Relaxed structures from a DFT study of a regular O atom near the interface of nitrided SiO2 on the polar faces of 4H-SiC

They can include metastable forms and reference structures, such as a clean host or a free molecule. Learned potentials proposed many of the starting structures, and made any amorphous part.

A reaction's end (C83H4N13O62Si122, charge +1), relaxed in r2SCAN:
284
Lattice="11.0972 0 0 -0.4268 11.089 0 -0.4669 -0.38 26.8402" pbc="T T T"
C 7.988 0.7 0.546
C 2.028 2.057 0.716
C 3.288 7.286 0.695
C 0.21 7.947 0.688
C 10.131 2.938 0.799
C 6.343 6.513 0.756
N 5.007 1.375 0.927
C 1.217 5.056 0.866
N 8.376 8.784 0.889
N 5.407 9.564 0.869
N 2.452 10.248 0.945
N 10.545 10.969 0.901
N 7.096 3.605 0.975
N 4.195 4.282 0.976
N 9.252 5.822 1.01
Si 9.731 1.134 1.307
Si 5.029 7.851 1.278
Si 1.996 8.549 1.331
Si 10.048 9.287 1.294
Si 7.105 10.006 1.252
Si 1.578 0.323 1.359
Si 6.683 1.9 1.35
Si 3.759 2.586 1.361
Si 0.766 3.329 1.425
Si 8.778 4.133 1.43
Si 5.843 4.774 1.435
Si 2.946 5.512 1.425
Si 8.051 7.074 1.402
Si 4.141 10.756 1.36
Si -0.156 6.247 1.465
C 9.685 1.131 3.216
C 6.711 1.854 3.245
C 4.995 7.771 3.199
C 1.994 8.495 3.232
C 10.127 9.237 3.212
C 7.13 10.026 3.187
C 1.58 0.376 3.253
C 3.715 2.588 3.262
C 0.748 3.331 3.295
C 8.833 4.085 3.301
C 5.857 4.825 3.304
C 2.884 5.561 3.297
C -0.117 6.285 3.319
C 7.982 7.055 3.28
C 4.144 10.731 3.252
Si 8.839 10.484 3.842
Si 6.278 0.137 3.876
Si 3.289 0.867 3.89
Si 0.302 1.601 3.883
Si 8.408 2.35 3.887
Si 5.428 3.086 3.897
Si 2.456 3.825 3.911
Si 10.549 4.558 3.919
Si 7.559 5.326 3.918
Si 4.585 6.061 3.902
Si 1.593 6.784 3.905
Si 9.692 7.536 3.901
Si 6.701 8.295 3.856
Si 3.712 9.003 3.86
Si 0.724 9.736 3.871
C 6.277 0.135 5.785
C 3.292 0.87 5.792
C 0.303 1.603 5.782
C 8.413 2.347 5.787
C 5.434 3.09 5.792
C 2.451 3.83 5.801
C 10.551 4.565 5.803
C 7.56 5.322 5.803
C 4.582 6.061 5.795
C 1.59 6.788 5.801
C 9.691 7.534 5.793
C 6.697 8.28 5.771
C 3.713 9.001 5.776
C 0.729 9.734 5.775
C 8.837 10.477 5.756
Si 1.584 0.366 6.396
Si 9.692 1.107 6.389
Si 6.707 1.856 6.412
Si 3.731 2.596 6.409
Si 0.738 3.331 6.404
Si 8.835 4.081 6.4
Si 5.854 4.821 6.413
Si 2.878 5.56 6.409
Si -0.126 6.301 6.404
Si 7.981 7.047 6.41
Si 4.997 7.782 6.41
Si 2.009 8.511 6.416
Si 10.118 9.256 6.404
Si 7.13 9.995 6.399
Si 4.143 10.726 6.407
C 1.589 0.362 8.288
C 9.693 1.103 8.276
C 6.706 1.859 8.314
C 3.737 2.598 8.3
C 0.739 3.334 8.293
C 8.83 4.087 8.279
C 5.849 4.819 8.308
C 2.88 5.559 8.294
C -0.131 6.306 8.286
C 7.984 7.044 8.309
C 4.995 7.776 8.312
C 2.007 8.511 8.326
C 10.12 9.26 8.305
C 7.128 9.993 8.305
C 4.142 10.723 8.319
Si -0.115 -0.107 8.931
Si 7.991 0.628 8.929
Si 4.999 1.36 8.942
Si 2.035 2.078 8.888
Si 10.095 2.837 8.864
Si 7.134 3.594 8.928
Si 4.147 4.325 8.942
Si 1.164 5.093 8.886
Si 9.269 5.804 8.925
Si 6.277 6.543 8.934
Si 3.289 7.274 8.947
Si 0.289 8.019 8.941
Si 8.415 8.77 8.933
Si 5.424 9.492 8.939
Si 2.434 10.233 8.952
C 10.087 2.838 10.719
C -0.104 -0.097 10.845
C 7.993 0.635 10.833
C 2.046 2.068 10.757
C 7.14 3.6 10.827
C 1.164 5.106 10.753
C 9.27 5.802 10.834
C 6.28 6.541 10.834
C 8.417 8.779 10.834
C 4.994 1.352 10.87
C 4.149 4.325 10.858
C 3.28 7.266 10.861
C 0.274 8.016 10.855
C 5.421 9.478 10.863
C 2.432 10.226 10.896
Si 0.731 3.337 11.155
Si 9.715 1.148 11.437
Si 6.714 1.882 11.434
Si 8.867 4.068 11.436
Si 7.992 7.049 11.436
Si 4.152 10.703 11.441
Si 1.588 0.401 11.508
Si 3.7 2.604 11.467
Si 5.867 4.821 11.474
Si 2.843 5.536 11.486
Si -0.124 6.275 11.485
Si 4.99 7.734 11.475
Si 1.973 8.48 11.472
Si 10.12 9.281 11.476
Si 7.135 10.002 11.45
C 0.731 3.334 12.883
C 9.727 1.178 13.341
C 6.702 1.919 13.305
C 7.993 7.069 13.306
C 7.12 10.018 13.343
C 3.688 2.632 13.38
C 8.901 4.063 13.362
C 5.906 4.836 13.392
C 2.821 5.507 13.431
C -0.14 6.253 13.446
C 4.976 7.704 13.399
C 1.932 8.465 13.357
C 10.115 9.316 13.392
C 1.585 0.423 13.508
C 4.136 10.722 13.454
Si 6.357 0.228 13.939
Si 0.35 1.851 13.911
Si 8.426 2.379 13.94
Si 2.202 3.751 13.901
Si -0.38 4.39 13.909
Si 7.661 5.341 13.933
Si 3.627 8.833 13.902
Si 3.284 0.956 14.036
Si 5.428 3.146 14
Si 9.672 7.588 13.969
Si 6.699 8.271 13.979
Si 8.82 10.561 13.956
Si 4.55 5.946 14.06
Si 1.545 6.71 14.097
Si 0.711 9.745 14.086
H 4.276 10.466 14.536
C 0.73 3.309 15.208
O 7.94 5.466 15.547
H 6.686 8.272 15.459
O 3.475 8.883 15.527
O 3.655 0.982 15.648
O 8.403 2.203 15.578
O 8.563 10.747 15.59
N 6.32 0.435 15.683
O 4.55 5.687 15.7
N 9.499 7.786 15.679
N 5.39 3.124 15.757
N 0.743 9.423 15.826
N 1.621 6.779 15.87
Si 7.948 0.768 16.219
Si 5.079 1.498 16.311
H 0.715 3.284 16.297
Si 2.119 8.413 16.317
Si 8.974 6.332 16.447
O 10.341 5.449 16.71
Si -0.624 8.782 16.714
Si 5.015 4.514 16.751
Si 0.599 6.245 17.196
O 6.125 5.191 17.722
O 0.042 7.69 17.726
O 7.915 0.874 17.791
O 3.918 3.934 17.833
O 8.215 6.797 17.762
O 2.622 8.416 17.825
O 9.767 9.702 17.835
O 4.928 1.533 17.92
Si 6.872 6.367 18.545
O 1.154 5.648 18.614
O 5.946 7.688 18.701
O 0.275 0.664 18.838
Si 4.001 2.597 18.769
O 2.523 1.984 18.956
Si 10.013 10.478 19.234
Si 7.619 0.388 19.302
O 2.063 10.418 19.342
O 6.019 10.351 19.332
Si 2.47 8.854 19.366
Si 1.723 0.74 19.57
O 8.999 -0.252 19.798
Si 5.532 8.847 19.761
O 7.437 5.819 19.945
Si 0.682 6.371 20.039
O 3.942 8.789 20.013
O 10.141 6.22 20.116
O 1.432 7.832 20.085
O 7.415 1.742 20.15
O 4.628 2.816 20.227
O -0.37 9.811 20.563
Si 8.806 5.526 20.764
O 8.927 3.899 20.871
O 1.437 0.856 21.172
O 6.234 8.453 21.152
Si 7.92 2.717 21.357
O 1.195 5.65 21.397
Si 5.128 2.621 21.753
Si 0.217 10.673 21.836
O 6.547 3.392 21.913
O 5.438 1.076 22.155
O 8.576 6.149 22.225
O 7.595 10.433 22.164
O 8.654 1.842 22.508
Si 6.609 9.211 22.515
O 10.529 0.053 22.77
O 3.979 3.122 22.755
O 1.265 9.9 22.8
Si 8.974 0.332 23.007
Si 1.295 5.781 23.003
O 5.308 9.811 23.253
O 2.351 6.921 23.444
Si 5.278 0.24 23.535
Si 7.73 6.615 23.5
O 7.342 8.169 23.463
O 1.829 4.372 23.557
O 6.397 5.709 23.665
O -0.099 6.13 23.732
O 3.716 0.228 23.868
Si 3.184 3.662 24.044
Si 2.038 10.355 24.16
O 8.626 0.012 24.573
O 4.592 7.318 24.702
O 6.139 0.869 24.777
O 4.201 4.679 24.784
Si 5.299 5.861 24.83
O 8.635 6.532 24.817
Si 2.995 7.523 24.791
O 2.576 9.058 24.935
O 1.504 0.128 25.126
O 2.651 2.531 25.073
Si 10.127 6.05 25.094
O -0.054 2.156 25.207
O 8.268 2.369 25.35
Si 7.601 0.866 25.511
O 9.986 4.468 25.462
Si 1.423 1.65 25.678
Si 9.735 2.91 25.818
O 2.526 6.699 26.12
O -0.285 7.143 26.12
O 6.136 5.857 26.208
H 0.794 4.682 26.616

A reaction's end (C83H4N13O62Si122, charge +1), relaxed in r2SCAN:
284
Lattice="11.0972 0 0 -0.4268 11.089 0 -0.4669 -0.38 26.8402" pbc="T T T"
C 7.986 0.7 0.546
C 2.026 2.057 0.715
C 3.287 7.287 0.695
C 0.209 7.947 0.687
C 10.129 2.938 0.797
C 6.342 6.514 0.756
N 5.005 1.376 0.925
C 1.215 5.057 0.865
N 8.375 8.785 0.889
N 5.405 9.565 0.868
N 2.45 10.248 0.943
N 10.543 10.97 0.899
N 7.095 3.606 0.972
N 4.193 4.283 0.974
N 9.25 5.823 1.008
Si 9.729 1.134 1.307
Si 5.028 7.852 1.28
Si 1.994 8.549 1.331
Si 10.046 9.287 1.294
Si 7.104 10.006 1.253
Si 1.576 0.323 1.36
Si 6.68 1.901 1.35
Si 3.757 2.587 1.361
Si 0.763 3.33 1.425
Si 8.776 4.134 1.43
Si 5.842 4.776 1.435
Si 2.944 5.514 1.425
Si 8.049 7.075 1.404
Si 4.139 10.757 1.36
Si -0.158 6.248 1.466
C 9.683 1.132 3.214
C 6.71 1.855 3.244
C 4.994 7.771 3.199
C 1.992 8.495 3.231
C 10.126 9.237 3.211
C 7.129 10.027 3.186
C 1.578 0.376 3.252
C 3.713 2.59 3.26
C 0.745 3.332 3.294
C 8.831 4.087 3.3
C 5.856 4.827 3.303
C 2.882 5.562 3.296
C -0.119 6.286 3.319
C 7.98 7.055 3.28
C 4.142 10.732 3.25
Si 8.837 10.485 3.842
Si 6.276 0.139 3.875
Si 3.287 0.868 3.889
Si 0.299 1.603 3.882
Si 8.407 2.351 3.887
Si 5.426 3.088 3.896
Si 2.453 3.827 3.91
Si 10.547 4.559 3.92
Si 7.556 5.327 3.919
Si 4.583 6.061 3.903
Si 1.591 6.785 3.905
Si 9.69 7.537 3.903
Si 6.699 8.296 3.857
Si 3.71 9.004 3.861
Si 0.721 9.737 3.871
C 6.276 0.137 5.782
C 3.29 0.872 5.788
C 0.3 1.606 5.779
C 8.412 2.35 5.784
C 5.432 3.092 5.79
C 2.447 3.833 5.798
C 10.548 4.567 5.803
C 7.557 5.323 5.804
C 4.58 6.062 5.795
C 1.587 6.789 5.8
C 9.687 7.535 5.794
C 6.694 8.281 5.771
C 3.711 9.002 5.774
C 0.727 9.734 5.774
C 8.836 10.478 5.754
Si 1.581 0.369 6.392
Si 9.689 1.109 6.388
Si 6.707 1.859 6.41
Si 3.727 2.599 6.405
Si 0.735 3.334 6.403
Si 8.833 4.083 6.402
Si 5.851 4.823 6.417
Si 2.876 5.561 6.411
Si -0.129 6.302 6.406
Si 7.978 7.048 6.413
Si 4.994 7.782 6.412
Si 2.008 8.511 6.415
Si 10.117 9.256 6.404
Si 7.128 9.997 6.399
Si 4.141 10.728 6.405
C 1.584 0.365 8.28
C 9.689 1.105 8.274
C 6.706 1.863 8.308
C 3.732 2.603 8.292
C 0.736 3.336 8.292
C 8.827 4.089 8.282
C 5.847 4.822 8.315
C 2.877 5.561 8.298
C -0.134 6.308 8.289
C 7.979 7.044 8.314
C 4.992 7.777 8.312
C 2.006 8.51 8.321
C 10.118 9.259 8.305
C 7.127 9.994 8.302
C 4.14 10.727 8.312
Si -0.119 -0.106 8.924
Si 7.986 0.629 8.928
Si 4.998 1.367 8.93
Si 2.033 2.08 8.881
Si 10.093 2.838 8.864
Si 7.131 3.594 8.931
Si 4.143 4.326 8.944
Si 1.163 5.095 8.888
Si 9.267 5.805 8.929
Si 6.27 6.548 8.943
Si 0.291 8.021 8.944
Si 8.411 8.771 8.934
Si 5.421 9.493 8.939
Si 2.43 10.234 8.943
Si 3.288 7.279 8.952
C 10.086 2.837 10.72
C -0.113 -0.098 10.838
C 7.988 0.634 10.835
C 4.994 1.369 10.837
C 2.043 2.07 10.753
C 7.138 3.6 10.835
C 1.164 5.107 10.756
C 9.269 5.803 10.839
C 6.27 6.548 10.85
C 8.413 8.779 10.835
C 4.145 4.327 10.867
C 3.279 7.271 10.87
C 0.279 8.018 10.861
C 5.416 9.483 10.85
C 2.425 10.229 10.866
Si 0.73 3.337 11.154
Si 9.709 1.145 11.433
Si 6.704 1.876 11.437
Si 8.866 4.066 11.437
Si 7.987 7.049 11.44
Si 4.145 10.726 11.441
Si 1.584 0.392 11.478
Si 3.704 2.6 11.454
Si 5.865 4.824 11.48
Si 2.841 5.541 11.491
Si -0.123 6.278 11.487
Si 4.981 7.754 11.5
Si 1.982 8.494 11.484
Si 10.116 9.278 11.469
Si 7.122 9.999 11.453
C 0.736 3.33 12.883
C 9.728 1.17 13.339
C 6.689 1.89 13.318
C 7.993 7.06 13.31
C 4.147 10.72 13.348
C 3.69 2.612 13.405
C 8.902 4.053 13.364
C 5.901 4.836 13.405
C 2.823 5.503 13.437
C 4.958 7.733 13.448
C 1.965 8.489 13.38
C 10.109 9.31 13.383
C 7.113 10.011 13.35
C 1.585 0.414 13.494
C -0.129 6.256 13.452
Si 6.273 0.168 13.94
Si 3.324 0.882 13.902
Si 0.352 1.846 13.905
Si 8.416 2.362 13.931
Si 2.201 3.747 13.907
Si -0.377 4.388 13.908
Si 7.665 5.334 13.934
Si 3.67 8.997 13.93
Si 8.812 10.552 13.944
Si 5.433 3.133 13.986
Si 9.672 7.583 13.963
Si 6.7 8.266 13.988
Si 4.546 5.965 14.065
Si 1.566 6.737 14.086
Si 0.702 9.739 14.069
C 0.731 3.3 15.209
H 6.717 8.267 15.47
O 8.399 2.186 15.575
O 7.956 5.448 15.55
O 3.411 9.126 15.568
O 8.582 10.728 15.589
N 6.327 0.409 15.703
O 3.672 0.851 15.685
O 4.539 5.681 15.71
N 9.498 7.781 15.675
N 5.358 3.109 15.762
N 0.709 9.46 15.829
N 1.65 6.821 15.867
H 3.623 -0.103 15.954
Si 7.969 0.744 16.211
H 0.709 3.276 16.298
Si 2.093 8.463 16.313
Si 5.192 1.512 16.352
Si 8.993 6.32 16.439
O 10.377 5.459 16.697
Si 10.448 8.79 16.71
Si 5.003 4.519 16.759
Si 0.622 6.271 17.189
O 6.13 5.176 17.722
O 0.048 7.709 17.718
O 7.915 0.866 17.786
O 3.914 3.93 17.844
O 8.241 6.764 17.766
O 2.604 8.463 17.822
O 9.727 9.684 17.848
O 4.92 1.523 17.936
Si 6.891 6.351 18.541
O 1.172 5.67 18.609
O 5.976 7.68 18.69
O 0.309 0.625 18.806
Si 3.998 2.605 18.789
O 2.525 1.981 18.966
Si 10.019 10.469 19.232
Si 7.634 0.393 19.305
O 6.047 10.34 19.334
Si 2.485 8.858 19.377
O 2.111 10.433 19.394
Si 1.729 0.735 19.586
O 9.027 -0.207 19.813
Si 5.557 8.833 19.755
O 7.444 5.802 19.944
Si 0.691 6.377 20.039
O 3.966 8.764 19.995
O 7.41 1.751 20.142
O 10.15 6.218 20.115
O 1.442 7.839 20.09
O 4.635 2.824 20.237
O -0.363 9.803 20.56
Si 8.816 5.524 20.766
O 8.939 3.896 20.878
O 1.402 0.869 21.175
O 6.247 8.436 21.151
Si 7.927 2.715 21.357
O 1.203 5.653 21.395
Si 5.138 2.623 21.766
Si 0.21 10.667 21.84
O 6.558 3.392 21.92
O 5.445 1.076 22.154
O 8.578 6.155 22.222
O 7.589 10.427 22.157
O 8.66 1.831 22.5
Si 6.607 9.203 22.515
O 10.521 0.025 22.778
O 3.987 3.122 22.762
O 1.272 9.903 22.792
Si 8.967 0.321 23.008
Si 1.298 5.783 23.004
O 5.3 9.806 23.241
O 2.35 6.926 23.443
Si 5.279 0.236 23.532
Si 7.732 6.614 23.501
O 7.34 8.168 23.469
O 1.835 4.373 23.552
O 6.399 5.707 23.664
O -0.098 6.126 23.73
O 3.716 0.232 23.859
Si 3.186 3.663 24.05
Si 2.04 10.358 24.157
O 8.617 0.002 24.571
O 4.594 7.319 24.694
O 6.138 0.862 24.775
O 4.204 4.681 24.787
Si 5.301 5.863 24.83
O 8.638 6.531 24.815
Si 2.997 7.526 24.79
O 2.582 9.063 24.93
O 1.505 0.129 25.12
O 2.649 2.532 25.073
Si 10.129 6.048 25.095
O -0.055 2.154 25.205
O 8.269 2.362 25.344
Si 7.599 0.861 25.514
O 9.984 4.465 25.458
Si 1.422 1.65 25.68
Si 9.734 2.907 25.818
O 2.528 6.703 26.118
O -0.283 7.142 26.118
O 6.137 5.864 26.207
H 0.792 4.683 26.615

A reaction's end (C83H4N13O62Si122, charge +1), relaxed in HSE06:
284
Lattice="11.0972 0 0 -0.4268 11.089 0 -0.4669 -0.38 26.8402" pbc="T T T"
C 7.991 0.699 0.562
C 2.033 2.059 0.732
C 3.29 7.29 0.706
C 0.207 7.943 0.695
C 10.132 2.938 0.821
C 6.339 6.516 0.766
C 1.216 5.057 0.886
N 8.375 8.785 0.912
N 5.407 9.565 0.894
N 10.546 10.968 0.921
N 5.009 1.375 0.95
N 7.097 3.606 0.996
N 4.196 4.282 0.998
N 9.249 5.822 1.032
N 2.452 10.247 0.965
Si 9.732 1.132 1.327
Si 5.028 7.853 1.304
Si 1.993 8.548 1.348
Si 10.048 9.285 1.313
Si 7.105 10.005 1.275
Si 1.579 0.322 1.377
Si 6.684 1.901 1.369
Si 3.762 2.587 1.383
Si 0.767 3.33 1.444
Si 2.948 5.515 1.443
Si 8.048 7.075 1.421
Si 4.141 10.756 1.384
Si 8.777 4.134 1.452
Si 5.844 4.776 1.454
Si -0.159 6.247 1.485
C 9.685 1.132 3.23
C 4.994 7.772 3.217
C 1.993 8.495 3.245
C 10.127 9.236 3.226
C 7.13 10.028 3.202
C 1.58 0.377 3.267
C 6.712 1.854 3.26
C 3.714 2.59 3.278
C 0.748 3.332 3.31
C 8.832 4.086 3.318
C 5.857 4.827 3.32
C 2.884 5.563 3.311
C -0.119 6.286 3.336
C 7.979 7.055 3.296
C 4.143 10.731 3.269
Si 6.278 0.139 3.889
Si 3.288 0.868 3.903
Si 0.301 1.603 3.895
Si 8.408 2.351 3.9
Si 5.428 3.088 3.909
Si 2.455 3.828 3.923
Si 10.548 4.559 3.933
Si 7.557 5.327 3.933
Si 4.584 6.062 3.917
Si 1.592 6.785 3.918
Si 9.689 7.537 3.915
Si 6.699 8.297 3.871
Si 3.71 9.004 3.875
Si 0.723 9.737 3.882
Si 8.839 10.485 3.855
C 6.276 0.137 5.792
C 3.291 0.872 5.798
C 0.3 1.605 5.788
C 8.412 2.349 5.794
C 5.433 3.092 5.799
C 2.448 3.833 5.808
C 10.549 4.567 5.813
C 7.557 5.323 5.814
C 4.58 6.062 5.804
C 1.588 6.789 5.809
C 9.687 7.535 5.803
C 6.695 8.281 5.78
C 3.711 9.002 5.783
C 0.727 9.734 5.782
C 8.836 10.478 5.763
Si 1.581 0.368 6.397
Si 9.69 1.108 6.393
Si 6.707 1.859 6.417
Si 3.728 2.599 6.411
Si 0.736 3.333 6.409
Si 8.833 4.083 6.407
Si 5.852 4.823 6.423
Si 2.877 5.562 6.417
Si -0.128 6.302 6.41
Si 7.978 7.049 6.42
Si 4.994 7.783 6.419
Si 2.008 8.511 6.422
Si 10.117 9.256 6.41
Si 7.129 9.997 6.406
Si 4.142 10.727 6.412
C 1.584 0.364 8.282
C 9.689 1.103 8.276
C 6.706 1.863 8.311
C 3.733 2.603 8.294
C 0.736 3.336 8.296
C 8.827 4.089 8.283
C 5.847 4.822 8.318
C 2.878 5.561 8.3
C -0.134 6.308 8.29
C 7.979 7.044 8.317
C 4.992 7.777 8.315
C 2.006 8.51 8.324
C 10.118 9.259 8.308
C 7.127 9.994 8.305
C 4.14 10.726 8.315
Si -0.118 -0.107 8.925
Si 7.986 0.629 8.928
Si 4.998 1.367 8.93
Si 2.034 2.079 8.879
Si 10.092 2.838 8.86
Si 7.131 3.594 8.931
Si 4.143 4.326 8.945
Si 1.163 5.096 8.885
Si 9.267 5.805 8.928
Si 6.27 6.547 8.943
Si 0.291 8.021 8.945
Si 8.411 8.771 8.934
Si 5.421 9.493 8.939
Si 2.429 10.233 8.944
Si 3.288 7.279 8.953
C 2.045 2.067 10.747
C 10.084 2.836 10.713
C 1.164 5.109 10.75
C -0.113 -0.099 10.834
C 7.987 0.634 10.83
C 4.993 1.369 10.833
C 7.137 3.6 10.831
C 9.269 5.803 10.834
C 6.27 6.548 10.847
C 8.412 8.779 10.831
C 5.415 9.481 10.847
C 4.145 4.327 10.864
C 3.278 7.27 10.866
C 0.278 8.017 10.857
C 2.423 10.228 10.862
Si 0.73 3.337 11.135
Si 9.708 1.145 11.425
Si 6.703 1.877 11.429
Si 3.703 2.6 11.448
Si 8.866 4.066 11.429
Si 7.988 7.049 11.431
Si 7.121 10 11.444
Si 4.144 10.725 11.432
Si 1.583 0.392 11.474
Si 5.865 4.824 11.474
Si 2.84 5.54 11.485
Si -0.123 6.277 11.481
Si 4.98 7.753 11.495
Si 1.981 8.493 11.476
Si 10.115 9.278 11.462
C 0.734 3.331 12.862
C 9.729 1.171 13.328
C 6.687 1.891 13.307
C 7.993 7.062 13.298
C 7.11 10.011 13.337
C 4.146 10.718 13.335
C 3.687 2.613 13.395
C 8.903 4.052 13.351
C 5.902 4.836 13.396
C 2.821 5.501 13.427
C -0.131 6.254 13.44
C 4.956 7.731 13.439
C 1.962 8.486 13.369
C 10.107 9.31 13.372
C 1.583 0.415 13.481
Si 6.272 0.17 13.925
Si 3.324 0.882 13.887
Si 0.351 1.847 13.883
Si 8.416 2.361 13.917
Si 2.196 3.746 13.887
Si -0.377 4.386 13.889
Si 7.668 5.335 13.92
Si 3.667 8.996 13.916
Si 8.808 10.553 13.93
Si 5.431 3.134 13.975
Si 9.672 7.583 13.95
Si 6.7 8.267 13.973
Si 4.544 5.961 14.055
Si 1.563 6.735 14.074
Si 0.701 9.737 14.053
C 0.728 3.299 15.18
O 7.965 5.451 15.532
H 6.719 8.271 15.453
O 8.397 2.186 15.558
O 3.401 9.133 15.55
O 8.575 10.73 15.572
N 6.325 0.414 15.683
O 3.679 0.839 15.662
N 5.353 3.109 15.749
O 4.534 5.67 15.697
N 9.498 7.783 15.662
N 0.707 9.455 15.807
H 3.644 -0.117 15.917
N 1.646 6.819 15.851
Si 7.965 0.747 16.19
Si 5.187 1.512 16.333
H 0.706 3.273 16.267
Si 2.085 8.461 16.29
Si 8.995 6.323 16.424
Si 5.003 4.516 16.749
O 10.376 5.462 16.682
Si 10.453 8.79 16.692
Si 0.619 6.273 17.176
O 6.127 5.182 17.707
O 8.233 6.766 17.745
O 0.048 7.709 17.699
O 7.909 0.868 17.763
O 3.926 3.926 17.843
O 2.596 8.46 17.797
O 9.762 9.696 17.834
O 4.912 1.521 17.913
Si 6.89 6.352 18.529
O 1.161 5.672 18.599
O 5.974 7.676 18.69
O 0.286 0.653 18.817
Si 3.993 2.593 18.776
O 2.519 1.973 18.935
Si 10.018 10.476 19.225
Si 7.626 0.381 19.276
Si 2.471 8.859 19.348
O 6.033 10.338 19.299
O 2.08 10.428 19.358
Si 1.72 0.739 19.57
Si 5.544 8.839 19.738
O 9.005 -0.244 19.778
O 7.452 5.806 19.927
Si 0.686 6.378 20.03
O 3.952 8.774 19.964
O 7.411 1.73 20.126
O 10.148 6.206 20.114
O 1.431 7.842 20.065
O 4.613 2.784 20.233
O -0.366 9.831 20.563
O 8.929 3.878 20.844
Si 8.814 5.506 20.753
O 6.221 8.467 21.141
O 1.424 0.877 21.162
Si 7.917 2.704 21.332
O 1.198 5.677 21.396
Si 5.131 2.611 21.759
Si 0.213 10.696 21.837
O 6.547 3.388 21.879
O 5.452 1.077 22.175
O 8.574 6.106 22.221
O 7.622 10.413 22.157
O 8.636 1.833 22.491
Si 6.622 9.206 22.506
O 10.529 0.076 22.768
O 3.994 3.12 22.762
O 1.266 9.934 22.8
Si 8.971 0.333 23.005
Si 1.297 5.782 23.005
O 5.34 9.816 23.262
O 7.354 8.146 23.428
O 1.845 4.368 23.525
Si 7.739 6.595 23.495
O 2.341 6.921 23.461
Si 5.295 0.236 23.553
O 6.405 5.7 23.686
O -0.09 6.109 23.752
O 3.735 0.216 23.876
Si 3.19 3.666 24.043
Si 2.041 10.366 24.165
O 8.619 0.014 24.567
O 4.588 7.319 24.683
O 6.147 0.866 24.796
O 4.2 4.687 24.781
Si 5.296 5.867 24.838
O 8.648 6.534 24.807
Si 2.994 7.527 24.799
O 2.564 9.059 24.928
O 1.519 0.144 25.132
O 2.648 2.546 25.075
Si 10.131 6.046 25.112
O -0.045 2.168 25.232
O 8.283 2.359 25.367
Si 7.609 0.863 25.527
O 9.981 4.47 25.49
Si 1.431 1.661 25.695
Si 9.741 2.911 25.844
O 2.548 6.721 26.142
O -0.293 7.137 26.144
O 6.107 5.878 26.227
H 0.788 4.683 26.637
